Formula	Symmetry	Method	Result
ordered Sr0.75Ca0.25HfO3	Pm	DFT-r2SCAN	elastic tensor component C46 1.5 GPa
CsNa3P4O12·4H2O	Imm2	DFT-r2SCAN	elastic tensor component C44 13.2 GPa; elastic tensor component C55 17.2 GPa; elastic tensor component C66 19.8 GPa
MgS3Zn2	Imm2	DFT-r2SCAN	elastic tensor component C11 120 GPa; elastic tensor component C12 34.6 GPa; elastic tensor component C13 58.7 GPa; elastic tensor component C22 120 GPa; elastic tensor component C23 61.2 GPa; elastic tensor component C33 95.6 GPa
Ag2GeSSe2	Cmc2_1	r²SCAN+rVV10 and r²SCAN	elastic tensor component C11 55.1 GPa; elastic tensor component C12 47.5 GPa; elastic tensor component C13 36.3 GPa; elastic tensor component C22 83.9 GPa; elastic tensor component C23 46.5 GPa; elastic tensor component C33 83.5 GPa
CrMoO6Sn	P4_2nm	r²SCAN+U and HSE06	elastic tensor component C11 293 GPa; elastic tensor component C12 197 GPa; elastic tensor component C13 163 GPa; elastic tensor component C33 454 GPa; elastic tensor component C44 118 GPa; elastic tensor component C66 217 GPa
SrGaGeH	P3m1	DFT-r2SCAN	elastic tensor component C11 143 GPa; elastic tensor component C12 31.8 GPa; elastic tensor component C13 21.2 GPa; elastic tensor component C33 73.6 GPa; elastic tensor component C44 41.4 GPa; elastic tensor component C14 -15.4 GPa
ZnGeAsP	I212121	DFT-r2SCAN	elastic tensor component C44 63.9 GPa; elastic tensor component C55 62.9 GPa; elastic tensor component C66 62.8 GPa
ordered Hf0.5Zr0.5Se0.5S2.5	Pm	r²SCAN+rVV10 and r²SCAN	elastic tensor component C11 111 GPa; elastic tensor component C12 24.7 GPa; elastic tensor component C13 13.3 GPa; elastic tensor component C22 157 GPa; elastic tensor component C23 16.1 GPa; elastic tensor component C33 49.3 GPa